DFT results

Task: estimate the a collision-limit estimate on CCSD(T)//PBE0-D3(BJ) result for the gas-phase reaction LuEt3 → LuEt2 + Et (remark: not checked against measurements).
Answer: log10 of an upper bound on the high-pressure rate constant in s⁻¹ at 200 °C -9.4, log10 of an upper bound on the high-pressure rate constant in s⁻¹ at 300 °C -4.2 and log10 of an upper bound on the high-pressure rate constant in s⁻¹ at 400 °C -0.5

Q: What does B2GP-PLYP-D3(BJ)//ωB97X-D3(BJ) give for the gas-phase dissociative electron attachment e⁻ + Cu(acac)(CO) → Cu(CO) + acac⁻ (acac: acetylacetonato) (remark: not checked against measurements)?
A: The thermodynamic threshold energy at 0 K is 1.99 eV.

Task: estimate the scalar-relativistic Hartree-Fock result for a single gas-phase pair of neutral In and Au atoms (lowest-energy spin-unrestricted solution found) (remark: unlike r2SCAN's).
Answer: number of unpaired electrons (n_α − n_β) at r = 0.45 Å 2, number of unpaired electrons (n_α − n_β) at r = 0.6 Å 2, number of unpaired electrons (n_α − n_β) at r = 1.5 Å 2 and number of unpaired electrons (n_α − n_β) at r = 1.6 Å 2

Q: What does r2SCAN give for S_Rh at the unstable stacking fault along the 1/6[11-2] slip path on (111) in cubic metallic rhodium (Rh) (Fm-3m)?
A: The Bader charge of S at the site nearest the fault plane is -0.34 e, the nearest-neighbour distance of S at the site closest to the fault plane is 2.328 Å, the Bader charge of S far from the fault is -0.34 e, the distance between S and its closest neighboring atom, far from the fault is 2.319 Å and the defect relaxation volume away from the fault, in the bulk-like region is 2.0 Å³.

Task: estimate the HSE06 on r2SCAN geometries result for an O atom (neighbours Zn at 1.91 Å (which has 4 O), Zn at 1.98 Å (4 O), In at 2.10 Å (4 O); 1.74 Å from the defect) at an O vacancy (charge +2; the missing O was bonded to 2 In and 2 Zn; nearest metals In at 2.2 Å, Zn at 2.2 Å, Zn at 2.2 Å, In at 2.3 Å and Zn at 3.6 Å) in a-In–Ga–Zn–O with cation ratio In:Ga:Zn = 5:1:6 (remark: such values missed their lab check; a learned potential made the glass; includes a lasting rearrangement of the glass).
Answer: nuclear quadrupole coupling constant C_Q of ¹⁷O 5.20 MHz and quadrupolar asymmetry parameter η_Q 0.55

Q: What does ωB97X-D3(BJ) give for gaseous Se(tBu)Cl⁺ (doublet, cation of: (tert-butyl)chloroselenium)?
A: The Se(center)–C(ligand) distance is 1.975 Å, the d(Se–Cl) is 2.069 Å and the carbon–selenium–chlorine angle is 103 degrees.

Task: estimate the HISS result for Cl on O's site in amorphous In-Ga-Zn oxide (In:Ga:Zn = 4:2:3) (at an O site originally bonded to Ga at 1.89 Å, Ga at 1.92 Å, In at 2.29 Å, In at 2.30 Å) (remark: a learned potential made the glass; not checked against measurements; one site in one model).
Answer: energy of reaction of ½Cl2 with the oxygen vacancy of charge 0 to give a filled site of charge +1 (Fermi level at the bottom of the conduction band, negative if energetically favourable) -1.86 eV and energy of reaction of ½Cl2 with the oxygen vacancy of charge +2 to give a filled site of charge +1 (Fermi level at the bottom of the conduction band, negative if energetically favourable) -1.27 eV

Task: estimate the r2SCAN+rVV10 result for one Ti atom on freestanding graphene containing a 55-77 Stone-Wales defect (where the adatom comes to rest).
Answer: q_Bader(Ti) 1.42 e, Hirshfeld spin moment of Ti 0.00 Bohr magnetons, M_tot 0 Bohr magnetons and distance of closest approach between Ti and C atoms 2.00 Å

Task: estimate the r2SCAN+rVV10 result for the reaction CH3* + H* → CH4(g) (recombinative desorption) at the two atoms of one dimer (Ge-CH3 and Ge-H) on otherwise H-covered Ge(001)-2×1 (2.56 nm² cell) (remark: this method missed its lab check on barriers).
Answer: forward activation energy 2.40 eV and energy barrier of the reverse surface reaction, from adsorbed products 1.51 eV

Task: estimate the optB88-vdW//rev-vdW-DF2 result for HN(CH3)2 adsorbed on the Al-terminated θ-CuAl2(001) surface (remark: the same calculation in rev-vdW-DF2 missed its lab check on binding energies).
Answer: harmonic-oscillator adsorption free energy at 10 Pa, 200 °C 0.05 eV, harmonic-oscillator adsorption free energy at 10 Pa, 300 °C 0.30 eV and harmonic-oscillator adsorption free energy at 10 Pa, 400 °C 0.55 eV

Task: estimate the LAK on r2SCAN geometries result for an In atom (with a share of the trapped electrons; neighbours O at 2.12, 2.15, 2.26 and 2.54 Å; nearest metal Zn at 2.72 Å; 1.92 Å from the defect) at an O vacancy (charge 0; the missing O was bonded to 2 In and 1 Zn; nearest metals Zn at 1.7 Å, In at 1.9 Å, In at 2.4 Å, Zn at 2.9 Å and Zn at 3.1 Å) in amorphous phase of InGaZnO4 (270 K/ps quench) (remark: such values missed their lab check, which had only other elements; a learned potential made the glass).
Answer: ¹¹⁵In nuclear quadrupole coupling constant (C_Q) -355 MHz and quadrupolar asymmetry parameter η_Q 0.48

Task: estimate the r2SCAN+rVV10//rev-vdW-DF2 result for the AlBrI2* → AlBrI* + I* step on the Al-terminated γ-TiAl(110) slab (remark: this method puts whole depositions too far uphill; the slab's lower magnetic state isn't used).
Answer: Δ_rE for separately adsorbed species -0.03 eV

Task: estimate the ωB97M-V/SMD//B3LYP-D4 result for the Si(NH2)2F-NHSiH3 + H3O⁺ acid hydrolysis reaction in water (Si–N cleavage, silicon nitride cluster model) (associative pathway, 3 additional explicit waters, etchant concentration 1 mol/L) (remark: this method missed its lab check).
Answer: Gibbs energy change from the isolated reactants to the fourth transition state (silicon–oxygen bond formation) at 25 °C -39.3 kJ/mol, Gibbs free energy of the fourth intermediate (adduct) relative to the separated reactants at 25 °C -51.8 kJ/mol, free energy of TS5 (3 H transfers) relative to isolated reactants at 25 °C -28.2 kJ/mol, free-energy difference at 25 °C (fifth intermediate, an adduct, minus separated reactants) -94.0 kJ/mol, Gibbs free energy of TS6 (Si-N bond cleavage) relative to the separated reactants at 25 °C -70.0 kJ/mol and ΔG of the product complex vs. separated reactants (25 °C) -98.8 kJ/mol

Task: estimate the unimolecular rate theory on PBE0-D3(BJ) result for gaseous WOF4 (p = 10 Pa, p(N2) = 100 Pa) (remark: the same calculation in ωB97M-V missed its lab check on main-group rates).
Answer: log k upper limit (base 10, k in s⁻¹) for total one-step unimolecular decomposition at 100 °C -55.0, log k upper limit (base 10, k in s⁻¹) for total one-step unimolecular decomposition at 200 °C -39.5, log k upper limit (base 10, k in s⁻¹) for total one-step unimolecular decomposition at 300 °C -29.4 and log k upper limit (base 10, k in s⁻¹) for total one-step unimolecular decomposition at 400 °C -22.4

Task: estimate the B3LYP-D4/C-PCM result for the intermediate in the aqueous cleavage of the Ge-H bond of Ge(SiH3)2F-H (a cluster model of SiGe) by F⁻ (3 further explicit waters, etchant at 1 mol/L, associative path; at this point: adduct).
Answer: germanium–hydrogen separation along the bond to the leaving group 1.536 Å, length of the new Ge-O bond 1.969 Å and new bond–leaving group bond angle 93 degrees

Q: What does HSE06//r2SCAN+rVV10 give for the reaction OH(surface) + HF(g) → F(surface) + H2O(g) on OH-terminated 4H-SiC(0001) (one OH per surface Si) with 6.1 OH/nm² replaced by F (surface unit cell of 0.98 nm²) (remark: r2SCAN+rVV10 missed its lab check on metals; on the hexagonally stacked one of this polytype's two terraces; the starting surface has a lower form)?
A: The mean differential reaction energy over the range from zero to this coverage is -0.27 eV and the average reaction energy from 3.1 per nm² to this coverage is -0.27 eV.

Q: What does r2SCAN give for an H atom (neighbours Zn at 1.61 Å (which has 3 O), Zn at 1.76 Å (4 O); nearest O at 2.67 and 2.73 Å; H at 1.84 Å) at an O vacancy holding two H (charge +1; as two H on metals; the missing O was bonded to 2 In and 2 Zn; nearest metals Zn at 1.8 Å, Zn at 2.4 Å, In at 2.5 Å, In at 2.6 Å and Zn at 2.7 Å) in amorphous In-Zn oxide (In:Zn = 1:3) (remark: a learned potential made the glass; the structure isn't a minimum in HSE06; this form is never the stable one in HSE06)?
A: The atomic s spin population ρ_s in the PAW sphere is 0.043 electrons.

Q: What does HSE06-D3(BJ)//r2SCAN+rVV10 give for the etch step (*O)SiF3 + HF(g) → *OH + SiF4(g) (HF breaking the last Si-O back bond; once the site has reacted with 2 HF; the site also has a dative bond to *NH2) on amorphous Si2N2O with surface concentrations [NH2] = 1.7 nm⁻², [OH] = 3.4 nm⁻² and [NH] = 3.4 nm⁻² (at the Si that starts bonded to F at 1.64, F at 1.64, F at 1.67, N at 1.75 and O at 1.77 Å, whose 1.77 Å bond breaks, 1.18 nm² cell) (remark: r2SCAN+rVV10 missed its lab check on barriers; a higher saddle may lie on the way; its edge-sharing tetrahedra may be unusually reactive; one patch of a glass that a learned potential made; one site of one small amorphous model; other bonds change too; the reference surface relaxed to a lower form; the saddle covers only a later part of the step; the saddle covers only part of the step; the surface is metastable, as it has a lower form)?
A: The backward activation energy E_a,b (adsorbed products as reference) is 1.72 eV.

Q: What does ωB97M-V//ωB97X-D3(BJ) give for the gas-phase dissociation AlCl3(NHMe2)⁺ (in loosely held pieces) → AlCl2(NHMe2)⁺ + Cl (remark: not checked against measurements)?
A: The dissociation energy at 0 K is 1.60 eV.

Q: What does transition-state theory on PBEsol with r2SCAN+rVV10's prefactor give for a single Cu adatom on one layer of pseudomorphic Au on Ru(0001) (remark: not checked against measurements; the added element's arrangement is assumed)?
A: The hopping rate per path in the easiest direction at 25 °C is 3.7e+10 s⁻¹ and the hopping rate per path in the easiest direction at 100 °C is 8.3e+10 s⁻¹.

Q: What does r2SCAN+rVV10 give for BCl3 adsorbed on hydroxylated m-HfO2(-111), 2.3 terminal + 2.3 bridging OH nm⁻² (adsorbed as the whole molecule, 0.76 per square nanometre) (remark: a bond of the surface opens)?
A: The net Bader charge of the adsorbate is 0.04 e and the adsorbate-induced shift of the vacuum level is 0.44 eV.

Q: What does LAK on r2SCAN geometries give for a Zn atom (neighbours O at 1.95, 1.97 and 2.01 Å; nearest metal Zn at 3.08 Å; 1.95 Å from the defect) with the most spin in its sphere at an O vacancy (charge +1; the missing O was bonded to 3 Zn; nearest metals Zn at 1.9 Å, Zn at 1.9 Å, Zn at 2.5 Å, Zn at 3.0 Å and Zn at 3.0 Å) in a-In–Ga–Zn–O with cation ratio In:Ga:Zn = 1:1:4 (remark: a learned potential made the glass; it may ionize in a larger cell; this form is never the stable one in HSE06)?
A: The atomic s spin population ρ_s in the PAW sphere is 0.062 electrons, the α minus β p-electron population in the atom's PAW sphere is 0.044 electrons and the atomic d spin population ρ_d within the PAW radius is 0.003 electrons.

Q: What does rev-vdW-DF2 give for the transition state for H penetration into the Al-terminated Al3Ta(110) surface (the most weakly bound atom of an adsorbed layer of 10.0 H atoms/nm² (7 per cell), with the others left on the surface, between its most stable site up to 2.15 Å deep and that 2.15 to 5 Å deep)?
A: The maximum host-atom displacement induced by all H atoms in the cell is 0.41 Å and the lattice distortion energy of the host per cell, induced by all H atoms together is 0.97 eV.

Task: estimate the r2SCAN+rVV10 result for a wurtzite ZnO(0001) film sandwiched between Ta-terminated TaN(111) electrodes under short-circuit conditions (single-domain model, film thickness of 8 cation planes, TaN (rock salt) epitaxially strained to the film) (remark: not checked against measurements).
Answer: bulk value of the average out-of-plane cation–anion polar shift 0.63 Å

Task: estimate the scalar-relativistic LDA result for a single gas-phase pair of neutral Zr and Sn atoms (lowest potential curve found, separated-atom asymptote set to zero) (remark: not checked against measurements).
Answer: pair interaction energy at an interatomic distance of 0.3 Å 11630.9 eV, pair interaction energy at an interatomic distance of 0.35 Å 7984.6 eV, pair interaction energy at an interatomic distance of 0.4 Å 5490.2 eV, pair interaction energy at an interatomic distance of 0.45 Å 3902.3 eV, pair interaction energy at an interatomic distance of 0.5 Å 2876.8 eV and pair interaction energy at an interatomic distance of 0.6 Å 1661.2 eV

Task: estimate the rev-vdW-DF2 result for SiI3N(CH3)2* decomposition to SiI2N(CH3)2* + I* on the Si termination of C49-TiSi2(021) in the a < c < b cell setting.
Answer: transition-state Si–I bond length for the bond being broken 2.92 Å, magnitude of the TS imaginary frequency with the slab atoms held fixed 61 cm^-1, net Bader charge of the adsorbate at the transition state -0.27 e and zero-point energy correction to the forward activation energy -0.03 eV

Task: estimate the r2SCAN result for a substitutional Se dopant paired with a substitutional B dopant in diamond cubic elemental silicon (trigonal C_3v center, charge q = +1).
Answer: ⟨d(B–Si)⟩ (defect B, 3 neighbors, 64-site cell) 2.068 Å and total magnetic moment (spin contribution) 0 Bohr magnetons

Q: What does r2SCAN+rVV10 with PBEsol's Born charges and ε∞ give for a superlattice of alternating rutile TiO2 and ZrO2 layers in the (100) orientation (2 and 2 cation planes in turn, stress-free, space group Pc, the ideal rutile cell's axes, single domain at 0 K and fixed strain) (remark: this method missed its lab check; the cell is polar, so this may be a frozen ferroelectric's response; undoped rutile TiO2 comes out much too soft)?
A: The average static permittivity ⟨ε_s⟩ is 42.9, the zero-frequency relative permittivity along the layer normal is 43.8, the ε_s along a is 43.8, the static dielectric constant along b is 48.6 and the static relative permittivity along the c axis is 36.4.

Task: estimate the ωB97M-V/SMD//B3LYP-D4 with no outer waters result for the aqueous [Ti(C2H4NO2)2(OH)2] complex (distorted octahedral, singlet, ligand bound by 2 amine N and 2 carboxyl O; ligand, in any protonation state: glycinate).
Answer: energy of the highest occupied molecular orbital -10.372 eV, E_LUMO (possibly a diffuse state) 0.350 eV, continuum solvation free energy ΔG_solv -193.0 kJ/mol and μ 19.17 D

Task: estimate the r2SCAN result for wurtzite GaN with Dy on 25% of the cation sites (stress-free, one quasi-random Ga36Dy12N48 cell) (remark: not checked against measurements).
Answer: v_L along c at constant D 6.24 km/s

Task: estimate the scalar-relativistic r2SCAN result for a single gas-phase pair of neutral Sc and Zn atoms (lowest potential curve found, separated-atom asymptote set to zero) (remark: not checked against measurements).
Answer: pair interaction energy at an interatomic distance of 1.1 Å 55.70 eV, pair interaction energy at an interatomic distance of 1.2 Å 36.56 eV, pair interaction energy at an interatomic distance of 1.3 Å 24.39 eV, pair interaction energy at an interatomic distance of 1.4 Å 16.53 eV, pair interaction energy at an interatomic distance of 1.5 Å 11.35 eV and pair interaction energy at an interatomic distance of 1.6 Å 7.809 eV

Q: What does LDA give for nonpolar layered hexagonal AlN in which the layers are held flat and boron substitutes for 8.33% of all cations while occupying only alternate basal layers (variable-cell relaxation to zero stress, Al44B4N48 supercell) (remark: not checked against measurements)?
A: The unit-cell parameter a is 3.216 Å and the lattice constant c is 4.172 Å.